[rev-vdW-DF2//r2SCAN+rVV10] surface-fluorinated rutile-type SnO2(110) with an areal F density of 9.3 nm⁻², reaction Sn(DME)* + 4 F* → Sn vacancy + SnF4(DME)(g) (DME = 1,2-dimethoxyethane) at a top Sn atom (originally bonded to 5 O and 1 F), 1.29 nm² slab cell (remark: not checked against measurements; a state may be metastable; sensitive to the slab's thickness): energy required for desorption of the etch product = 2.58 eV
[rev-vdW-DF2//r2SCAN+rVV10] (10-14) surface of CoCl2 with one extra CoCl2 unit, reaction Co(NH3)* + 2 Cl* → CoCl2(NH3)(g) at the added Co atom (originally bonded to 4 Cl), 1.49 nm² slab cell (remark: not checked against measurements): energy required for desorption of the etch product = 1.62 eV
[r2SCAN+rVV10] α-AlF3(11-20) surface, reaction Al(HCOO)3* → Al vacancy + Al(HCOO)3(g) at a top Al atom (originally bonded to 5 F), 1.39 nm² slab cell (remark: not checked against measurements; a state may be metastable): energy required for desorption of the etch product = 6.23 eV
[ωB97M-V//r2SCAN+rVV10] (-111)-oriented β-ZrF4 surface, reaction Zr(HCOO)3* + F* → Zr vacancy + ZrF(HCOO)3(g) at a top Zr atom (originally bonded to 6 F), 1.80 nm² slab cell (remark: not checked against measurements): energy required for desorption of the etch product = 3.27 eV